When a N-on-B antisite defect in boron nitride (F-43m) (charge +1, spin 1/2, about C3v symmetry, nucleus: B with 4 N at 1.51 to 1.57 Å, 1.51 Å from the atom with the most spin, mean of 3 alike) is calculated with DD-PBE0 on HSE06 geometries (remark: the sign means little, as η is near 1), the ¹¹B quadrupolar coupling constant C_Q is -0.31 MHz.